Computed values

1. La3Sn4Bi in I4/mcm, No. 140, Ga substitutional on Sn (Ga_{Sn}), 1 in 16: optPBE-vdW density of states within about 0.4 eV of the Fermi energy 0.587 states/eV per atom